Simulation summary

r2SCAN gives Hf9Ta3Re2 (P63/mmc) a magnetic moment of 0.00 μ_B/atom. r²SCAN+rVV10 predicts that Tl2NbVCl6 (No. 164) has a magnetic moment of 0.00 μ_B/atom. r2SCAN gives Ti5Ga4 (P63/mcm) (remark: the magnetic order is undecided) a magnetic moment of 0.27 μ_B/atom. HSE06 gives CaPr2S4 (No. 122) (remark: 4f moments left out) a magnetic moment of 0.00 μ_B/atom. r2SCAN predicts that Gd3CNH2 (No. 160) has a magnetic moment of 3.00 μ_B/atom. r2SCAN gives K2CrO4 (C2/m) a magnetic moment of 0.00 μ_B/atom. r2SCAN gives NbFeB (P-62m) a magnetic moment of 0.12 μ_B/atom. HSE06 gives CuP2 (P21/c) a magnetic moment of 0.00 μ_B/atom. r²SCAN+rVV10 gives CsCrI3 (No. 58) a magnetic moment of 0.00 μ_B/atom. r2SCAN gives RbGdPt6B2 (No. 191) a magnetic moment of 0.00 μ_B/atom. r²SCAN+U gives Rb3CrO4 (No. 4) (remark: the magnetic order is undecided) a magnetic moment of 0.12 μ_B/atom. r2SCAN gives HgMn4Te4 (No. 139) a magnetic moment of 0.00 μ_B/atom.